Computed values

PBEsol gives Zr2Rh4NiIr (space group Cmmm) an electronic density of states near the Fermi level (within about 0.2 eV) of 0.845 states/eV per atom.
r2SCAN predicts that Ag₃Cu₃Sn₂ (space group Pmmm) has an electronic density of states near the Fermi level (within about 0.2 eV) of 0.268 states/eV per atom, an arithmetic mean of the Voigt and Reuss shear moduli of 25.20 GPa, a VRH Young's modulus of 69.84 GPa, a VRH Poisson's ratio of 0.386, a longitudinal sound velocity vl (polycrystalline) of 3.781 km s⁻¹ and a shear sound speed (polycrystalline) of 1.633 km s⁻¹.
r2SCAN gives VFe5Cu2 (space group I4/mmm) (remark: doubtful) an electronic density of states near the Fermi level (within about 0.2 eV) of 0.552 states/eV per atom, a near-EF spin polarization of -43.84 % and a highest spin moment of any atom of 2.683 Bohr magnetons.
r2SCAN predicts that ordered Sb₂Se₀.₅Te₂.₅ (space group Imm2) (at 4.5 GPa) has an electronic density of states near the Fermi level (within about 0.2 eV) of 0.593 states/eV per atom.